IrSi in Pnma, #62, MnP-type, b < a < c, uniaxial tension along [010], all other stress components relaxed
functional: DFT (r2SCAN)
E_strain at tensile strain ε = 15%: 60.7 meV atom⁻¹